Simulation summary

1. TaSe2, sheet, two layers, parallel, Se over Se: rVV10 DOS within ~0.2 eV of EF 0.594 states/eV per atom, interlayer binding energy of the bilayer 0.335 J/m²
2. Ni3GeTe2, sheet, two layers, parallel, Te over Ge: HSE06+D3(BJ) DOS within ~0.2 eV of EF 0.373 states/eV per atom
3. Co2AsTe2, freestanding sheet: HSE06+D3(BJ) DOS within ~0.2 eV of EF 0.159 states/eV per atom
4. TaS2, freestanding sheet, 2L, parallel orientation, S eclipsing S: r2SCAN+D3(BJ) DOS within ~0.2 eV of EF 0.760 states/eV per atom, interlayer binding energy of the bilayer 0.288 J/m²
5. NiTe, freestanding sheet: HSE06+D3(BJ) DOS within ~0.2 eV of EF 0.645 states/eV per atom
6. InSb2Se, freestanding sheet, two monolayers in the same orientation, antimony above selenium: LDA DOS within ~0.2 eV of EF 0.395 states/eV per atom, interlayer binding energy of the bilayer 0.252 J/m²
7. Ni2AsSe2, sheet, two layers, turned 180°, Se over Se: r²SCAN DOS within ~0.2 eV of EF 0.470 states/eV per atom
8. FeCl2, freestanding sheet: LDA DOS within ~0.2 eV of EF 0.863 states/eV per atom, degree of spin polarisation around EF -100 %, maximum local spin moment 3.390 μ_B
9. Ni2SnTe2, sheet, two layers, turned 180°, Te over Ni: r2SCAN+rVV10 DOS within ~0.2 eV of EF 0.536 states/eV per atom
10. SnZnS2, freestanding sheet, bilayer, 180° twist, S above a hollow site: rVV10 DOS within ~0.2 eV of EF 0.381 states/eV per atom, interlayer binding energy of the bilayer 0.467 J/m²
11. InSb2Te4, sheet, two layers, parallel, Te over Te: r2SCAN+D3(BJ) (remark: doubtful) DOS within ~0.2 eV of EF 0.488 states/eV per atom
12. MnSeTe, sheet, two layers, parallel, Se over Mn: LDA DOS within ~0.2 eV of EF 0.651 states/eV per atom, degree of spin polarisation around EF -8.94 %, maximum local spin moment 2.877 μ_B